Calculated properties

[r2SCAN] interstitial oxygen near the interfaces of a Hf0.5Zr0.5O2/SiO2 bilayer dielectric on Si(001), 3.2 Å into the amorphous Hf0.5Zr0.5O2 from interface 3, the second interface of SiO2 with Hf0.5Zr0.5O2, bonded to 1 Hf + 2 Zr at charge -2 (remark: one site in one model; shallow levels aren't counted): stable charge state throughout the Si band gap = -2 e